Li2BeO2 [Ibam] by r2SCAN meta-GGA → total magnetic moment per atom 0.00 μ_B/atom
CaPbCl₄ [I4₁/amd] by a fit to the RPA's screening (on r2SCAN's bands) → screening parameter 1.25 Å⁻¹
AgInS2 [R-3m] by r2SCAN+rVV10 → volumetric mass density 6.07 g/cm³, E_compound − E_competing phases 5 meV per atom, cohesive energy of the solid 3.54 eV/atom [measured: AgInS2 (chalcopyrite, I-42d): density 5 g/cm³ (low-temperature form)]
AgSbP2Se6 [P-31c] by r2SCAN meta-GGA → average volume per atom 26.9 Å^3/atom
Na₂MnWO₆ [Fm3̄m] by r2SCAN meta-GGA → total magnetic moment per atom 0.00 μ_B/atom
BaLaTe2 [R-3m] by GGA-PBE → formation enthalpy -1.67 eV/atom
VMnP₂ [Pmn2₁] by r2SCAN meta-GGA → formation enthalpy -0.73 eV/atom
Fr₃Bi₂Cl₉ [R3m] by r2SCAN+rVV10 → total magnetic moment per atom 0.00 μ_B/atom
NbS [Pnma] by GGA-PBE → formation enthalpy -0.96 eV/atom
CaPb₂Sb₂ [R3̄m] by r2SCAN+rVV10 → total magnetic moment per atom 0.00 μ_B/atom
ordered K₀.₅Na₀.₅H [P4/mmm] by r2SCAN meta-GGA → average volume per atom 18.9 Å^3/atom
Ti₄Cu₅B₆ [Cmmm] by GGA-PBE → formation enthalpy -0.63 eV/atom